First-principles data

4H-silicon carbide, complex formed by a missing C atom and C-site F, energetically preferred configuration in each charge state / HSE (remark: not checked against measurements) / lowest of the three principal elastic dipole components, charge -1, Fermi level pinned to the VBM (positive = lattice dilation) -3.6 eV / middle principal elastic dipole moment at charge -1, Fermi level at VBM (sign convention: positive expands the crystal) 4.4 eV / maximum eigenvalue of the elastic dipole tensor P_ij for q = -1 and E_F = E_VBM (positive = expansive) 14.6 eV
ferroelectric orthorhombic hafnium oxide, Hf-site Sr, energetically preferred configuration in each charge state / r²SCAN (remark: not checked against measurements) / lowest of the three principal elastic dipole components, charge -2, Fermi level pinned to the VBM (positive = lattice dilation) 15.2 eV / middle principal elastic dipole moment at charge -2, Fermi level at VBM (sign convention: positive expands the crystal) 21.0 eV / maximum eigenvalue of the elastic dipole tensor P_ij for q = -2 and E_F = E_VBM (positive = expansive) 27.0 eV